Computed values

With harmonic transition-state theory on rev-vdW-DF2, we obtain for the reaction Ru(PF3)2* → Ru(PF3)* + PF3* on Ru(0001) (remark: this method missed its lab check on barriers; an earlier saddle may be higher) a log10 of the forward rate coefficient in s⁻¹ at 200 °C of 8.4, a log10 of the forward rate coefficient in s⁻¹ at 300 °C of 9.1 and a log10 of the forward rate coefficient in s⁻¹ at 400 °C of 9.6.
With harmonic transition-state theory on RPBE//rev-vdW-DF2, we obtain for the dissociation of adsorbed NH$_2$ into adsorbed NH and adsorbed H on the Si-terminated (021) surface of C49-TiSi$_2$ (indexed with a < c < b) a log10 of the forward rate coefficient in s⁻¹ at 200 °C of 0.9, a log10 of the forward rate coefficient in s⁻¹ at 300 °C of 3.0, a log10 of the forward rate coefficient in s⁻¹ at 400 °C of 4.5 and a common logarithm of the rate constant of the back reaction in s⁻¹ per site, at 300 °C and unit coverages of 4.1.
With harmonic transition-state theory on r2SCAN+rVV10//rev-vdW-DF2, we obtain for the reaction Ti(N(CH3)2)2(Cp)* → Ti(N(CH3)2)2* + (Cp)* on N/Ti-terminated TiN(100) (remark: the same calculation in rev-vdW-DF2 missed its lab check on barriers; DFT didn't follow the whole path) a log10 of the forward rate coefficient in s⁻¹ at 200 °C of 2.4, a log10 of the forward rate coefficient in s⁻¹ at 300 °C of 4.5, a log10 of the forward rate coefficient in s⁻¹ at 400 °C of 6.0 and a common logarithm of the rate constant of the back reaction in s⁻¹ per site, at 300 °C and unit coverages of 9.2.
With harmonic transition-state theory on optB88-vdW//rev-vdW-DF2, we obtain for the surface reaction CH$_2$CH(a) → C$_2$H$_2$(a) + H(a) on the Si termination of hexagonal MoSi$_2$(10$\bar{1}$1) (remark: the same calculation in rev-vdW-DF2 missed its lab check on barriers; the saddle has no imaginary mode on a rigid slab; the barrier may be too low, as DFT didn't follow the whole path) a log10 of the forward rate coefficient in s⁻¹ at 200 °C of 5.6, a log10 of the forward rate coefficient in s⁻¹ at 300 °C of 6.9, a log10 of the forward rate coefficient in s⁻¹ at 400 °C of 7.8 and a common logarithm of the rate constant of the back reaction in s⁻¹ per site, at 300 °C and unit coverages of 4.9.
Calculations on MoOI$_3$* → MoOI$_2$* + I* on Mo(110) already carrying 14.3 × 10¹⁴ Si adatoms/cm² (1.12 nm² of surface per periodic cell) with harmonic transition-state theory on optB88-vdW//rev-vdW-DF2 (remark: the same calculation in rev-vdW-DF2 missed its lab check on clean surfaces' barriers) yield a log10 of the forward rate coefficient in s⁻¹ at 200 °C of 7.1, a log10 of the forward rate coefficient in s⁻¹ at 300 °C of 8.0 and a log10 of the forward rate coefficient in s⁻¹ at 400 °C of 8.6.
Calculations on CF$_2$C(O)CHC(CF)O(ads) → CC(O)CHC(CF$_2$)O(ads) + F(ads) on the Cu(111) surface with harmonic transition-state theory on rev-vdW-DF2 (remark: this method missed its lab check on barriers) yield a log10 of the forward rate coefficient in s⁻¹ at 200 °C of 7.1, a log10 of the forward rate coefficient in s⁻¹ at 300 °C of 8.3, a log10 of the forward rate coefficient in s⁻¹ at 400 °C of 9.1 and a common logarithm of the rate constant of the back reaction in s⁻¹ per site, at 300 °C and unit coverages of 5.3.
Calculations on the reaction Ni(Me-amd)2* → Ni(CH3NC(CH3)NCH2)(Me-amd)* + H* on Al/Ni-terminated NiAl(110) (Me-amd: N,N'-dimethylacetamidinate) with harmonic transition-state theory on rev-vdW-DF2 (remark: this method missed its lab check on barriers) yield a log10 of the forward rate coefficient in s⁻¹ at 200 °C of 1.9, a log10 of the forward rate coefficient in s⁻¹ at 300 °C of 3.7, a log10 of the forward rate coefficient in s⁻¹ at 400 °C of 5.0, a common logarithm of the rate constant of the back reaction in s⁻¹ per site, at 300 °C and unit coverages of 6.4 and a log10 of the reactive sticking coefficient at 300 °C of 0.0.
With harmonic transition-state theory on rev-vdW-DF2, we obtain for the reaction Pt(MeCp)(CH3)2* → Pt(MeCp)(CH3)* + CH3* on Si-terminated PtSi(011) (axes b < a < c) (remark: this method missed its lab check on barriers; the barrier may be far too high, as the path may not begin at the reactant's lowest pose) a log10 of the forward rate coefficient in s⁻¹ at 200 °C of 4.9, a log10 of the forward rate coefficient in s⁻¹ at 300 °C of 6.4, a log10 of the forward rate coefficient in s⁻¹ at 400 °C of 7.5 and a common logarithm of the rate constant of the back reaction in s⁻¹ per site, at 300 °C and unit coverages of -4.4.
Calculations on the dissociation of adsorbed NH into adsorbed H and N on Rh(111) with 4.0 preadsorbed C atoms per nm² (1.01 nm² of surface per periodic cell) with harmonic transition-state theory on r2SCAN+rVV10//rev-vdW-DF2 (remark: the same calculation in rev-vdW-DF2 missed its lab check on clean surfaces' barriers; the layer rearranges into a higher form than its reference, and a lower one may exist; the slab's lower magnetic state isn't used) yield a log10 of the forward rate coefficient in s⁻¹ at 200 °C of 1.6, a log10 of the forward rate coefficient in s⁻¹ at 300 °C of 3.7 and a log10 of the forward rate coefficient in s⁻¹ at 400 °C of 5.1.
With harmonic transition-state theory on optB88-vdW//rev-vdW-DF2, we obtain for the reaction CHNH* → CNH* + H* on Al-terminated Al3Ti(110) (remark: the same calculation in rev-vdW-DF2 missed its lab check on barriers) a log10 of the forward rate coefficient in s⁻¹ at 200 °C of 3.9, a log10 of the forward rate coefficient in s⁻¹ at 300 °C of 5.7, a log10 of the forward rate coefficient in s⁻¹ at 400 °C of 6.9 and a common logarithm of the rate constant of the back reaction in s⁻¹ per site, at 300 °C and unit coverages of 9.5.
Calculations on CH$_2$OH* dissociation to CHOH* + H* over ε-TaN(10$\bar{1}$1) with N termination with harmonic transition-state theory on RPBE//rev-vdW-DF2 yield a log10 of the forward rate coefficient in s⁻¹ at 200 °C of 5.1, a log10 of the forward rate coefficient in s⁻¹ at 300 °C of 6.5, a log10 of the forward rate coefficient in s⁻¹ at 400 °C of 7.4 and a common logarithm of the rate constant of the back reaction in s⁻¹ per site, at 300 °C and unit coverages of 1.0.
Calculations on dissociation of adsorbed SiCl$_2$I$_2$ into SiCl$_2$I* and I* on Si-terminated Mo$_3$Si(110) with harmonic transition-state theory on RPBE//rev-vdW-DF2 (remark: the barrier may be too low, as DFT didn't follow the whole path; the saddle is mainly another motion than the bond's breaking) yield a log10 of the forward rate coefficient in s⁻¹ at 200 °C of 10.7, a log10 of the forward rate coefficient in s⁻¹ at 300 °C of 11.1, a log10 of the forward rate coefficient in s⁻¹ at 400 °C of 11.3, a common logarithm of the rate constant of the back reaction in s⁻¹ per site, at 300 °C and unit coverages of 5.7 and a log10 of the reactive sticking coefficient at 300 °C of -1.6.
Calculations on the reaction IrCp(CO)2* + O* → Ir(cyclo[CCHCHCHCH])(CO)2* + OH* on Ir(111) with harmonic transition-state theory on rev-vdW-DF2 (remark: this method missed its lab check on barriers) yield a 200 °C forward rate constant per site at unit coverages, log10(k/s⁻¹) of 0.9, a 300 °C forward rate constant per site at unit coverages, log10(k/s⁻¹) of 3.2, a 400 °C forward rate constant per site at unit coverages, log10(k/s⁻¹) of 4.8 and a common logarithm of the rate constant of the back reaction in s⁻¹ per site, at 300 °C and unit coverages of 1.8.
With harmonic transition-state theory on r2SCAN+rVV10//rev-vdW-DF2, we obtain for dissociation of adsorbed COOH into CO$_2$* and H* on Si-terminated NiSi$_2$(111) (remark: the same calculation in rev-vdW-DF2 missed its lab check on barriers) a log10 of the forward rate coefficient in s⁻¹ at 200 °C of 4.4, a log10 of the forward rate coefficient in s⁻¹ at 300 °C of 5.7, a log10 of the forward rate coefficient in s⁻¹ at 400 °C of 6.5 and a common logarithm of the rate constant of the back reaction in s⁻¹ per site, at 300 °C and unit coverages of 3.3.
Calculations on the reaction Al(CH3CH(CH2)CH3)Cl* → Al(CH3CH(CH2)CH3)* + Cl* on Al-terminated Al3Ta(110) with harmonic transition-state theory on optB88-vdW//rev-vdW-DF2 (remark: the same calculation in rev-vdW-DF2 missed its lab check on barriers; no saddle was found on the path) yield a log10 of the forward rate coefficient in s⁻¹ at 200 °C of 8.2, a log10 of the forward rate coefficient in s⁻¹ at 300 °C of 9.2 and a log10 of the forward rate coefficient in s⁻¹ at 400 °C of 9.8.
With harmonic transition-state theory on RPBE//rev-vdW-DF2, we obtain for the I-elimination step SiI$_2$N(C(CH$_3$)(NCH$_3$))(CH$_3$)(ad) → SiIN(C(CH$_3$)(NCH$_3$))(CH$_3$)(ad) + I(ad) on the Ru/Si termination of CsCl-structure RuSi(110) (remark: the saddle has no imaginary mode on a rigid slab) a log10 of the forward rate coefficient in s⁻¹ at 200 °C of 8.7, a log10 of the forward rate coefficient in s⁻¹ at 300 °C of 9.3, a log10 of the forward rate coefficient in s⁻¹ at 400 °C of 9.8 and a common logarithm of the rate constant of the back reaction in s⁻¹ per site, at 300 °C and unit coverages of 4.4.
With harmonic transition-state theory on r2SCAN+rVV10//rev-vdW-DF2, we obtain for the fragmentation of surface-bound Mo(NH$_2$)I into surface-bound MoI and NH$_2$ on the (001) face of beta-Mo$_2$N terminated by molybdenum and nitrogen (remark: the same calculation in rev-vdW-DF2 missed its lab check on barriers; the program warned about an electronic state) a log10 of the forward rate coefficient in s⁻¹ at 200 °C of 1.0, a log10 of the forward rate coefficient in s⁻¹ at 300 °C of 3.1 and a log10 of the forward rate coefficient in s⁻¹ at 400 °C of 4.6.
With harmonic transition-state theory on rev-vdW-DF2, we obtain for the reaction Ti(N(CH3)2)Cl2* → Ti(N(CH3)2)Cl* + Cl* on Al-terminated γ-TiAl(110) (remark: this method missed its lab check on barriers) a log10 of the forward rate coefficient in s⁻¹ at 200 °C of 8.0, a log10 of the forward rate coefficient in s⁻¹ at 300 °C of 8.9, a log10 of the forward rate coefficient in s⁻¹ at 400 °C of 9.6 and a common logarithm of the rate constant of the back reaction in s⁻¹ per site, at 300 °C and unit coverages of 11.9.
With harmonic transition-state theory on rev-vdW-DF2, we obtain for bond scission in Al(CH$_3$)$_3$* to give Al(CH$_3$)$_2$* and CH$_3$* on the Al$_3$Sc(111) slab terminated by Al and Sc and precovered with scandium at 10.3 atoms/nm² (1.16 nm² of surface per periodic cell) (remark: this method missed its lab check on clean surfaces' barriers; the surface itself rearranges; the program warned about an electronic state; the barrier may be too high, as the path starts above the reactants' lowest state; may be too fast, as any rise to the separated fragments isn't counted) a log10 of the forward rate coefficient in s⁻¹ at 200 °C of 8.5, a log10 of the forward rate coefficient in s⁻¹ at 300 °C of 9.4 and a log10 of the forward rate coefficient in s⁻¹ at 400 °C of 10.0.